Q: What does r²SCAN give for MgO (Fm-3m)?
A: The lattice contribution to the thermal conductivity along a at 300 K (Boltzmann transport, r2SCAN functional) is 58.15 W/m·K, the r2SCAN lattice thermal conductivity κ_L in the b direction at 300 K from the phonon Boltzmann equation is 58.15 W/m·K, the c-axis phonon thermal conductivity κ_ph at T = 300 K (Boltzmann transport equation, r²SCAN meta-GGA) is 58.15 W/m·K, the mean free path above which phonons carry half of the heat at 300 K (Boltzmann transport, r²SCAN) is 43.2 nm, the directionally averaged lattice thermal conductivity κ_l at 300 K for a monoisotopic composition (Peierls–Boltzmann equation, r2SCAN) is 66.31 W/m·K and the four-phonon scattering fraction for heat-carrying modes at 300 K from the Boltzmann transport equation with r2SCAN is 10.2 %.
In the lab, MgO (Fm-3m) shows a thermal conductivity of 36 W/(m K) (filler material) and a thermal conductivity of 37.7 W/(m K) (298 K).

Task: estimate the r²SCAN result for MgAlCrO4 (Imma) (remark: without scattering by spins).
Answer: lattice contribution to the thermal conductivity along a at 300 K (Boltzmann transport, r2SCAN functional) 37.88 W/m·K, r2SCAN lattice thermal conductivity κ_L in the b direction at 300 K from the phonon Boltzmann equation 43.78 W/m·K, c-axis phonon thermal conductivity κ_ph at T = 300 K (Boltzmann transport equation, r²SCAN meta-GGA) 43.38 W/m·K, directionally averaged lattice thermal conductivity κ_l at 300 K for a monoisotopic composition (Peierls–Boltzmann equation, r2SCAN) 42.34 W/m·K and r2SCAN phonon thermal conductivity κ_ph in the direction of best heat conduction at 300 K 43.78 W/m·K

Q: What does r²SCAN give for AlBa₂NdO₅ (P2₁, No. 4)?
A: The lattice contribution to the thermal conductivity along a at 300 K (Boltzmann transport, r2SCAN functional) is 0.96 W/m·K, the r2SCAN lattice thermal conductivity κ_L in the b direction at 300 K from the phonon Boltzmann equation is 1.02 W/m·K, the c-axis phonon thermal conductivity κ_ph at T = 300 K (Boltzmann transport equation, r²SCAN meta-GGA) is 0.89 W/m·K, the mean free path above which phonons carry half of the heat at 300 K (Boltzmann transport, r²SCAN) is 1.0 nm, the directionally averaged lattice thermal conductivity κ_l at 300 K for a monoisotopic composition (Peierls–Boltzmann equation, r2SCAN) is 0.96 W/m·K and the four-phonon scattering fraction for heat-carrying modes at 300 K from the Boltzmann transport equation with r2SCAN is 22.0 %.

Q: What does r²SCAN give for BeGeSbP (Cc)?
A: The lattice contribution to the thermal conductivity along a at 300 K (Boltzmann transport, r2SCAN functional) is 32.10 W/m·K, the r2SCAN lattice thermal conductivity κ_L in the b direction at 300 K from the phonon Boltzmann equation is 30.79 W/m·K, the c-axis phonon thermal conductivity κ_ph at T = 300 K (Boltzmann transport equation, r²SCAN meta-GGA) is 33.68 W/m·K, the mean free path above which phonons carry half of the heat at 300 K (Boltzmann transport, r²SCAN) is 406.9 nm, the directionally averaged lattice thermal conductivity κ_l at 300 K for a monoisotopic composition (Peierls–Boltzmann equation, r2SCAN) is 34.02 W/m·K and the four-phonon scattering fraction for heat-carrying modes at 300 K from the Boltzmann transport equation with r2SCAN is 6.0 %.